r²SCAN+rVV10 gives Pt(SO4)2 in P21/c an effective hole mass in the layer plane of 5.1 m₀, a DOS effective mass m*$_{DOS}$ (holes) of 10 m₀, an effective DOS N$_v$ (T = 300 K) of 8.3e+20 cm⁻³, an energy separation to the next valence band of the same spin of 0.00 eV and an energy distance to the opposite-spin VBM of 0.06 eV.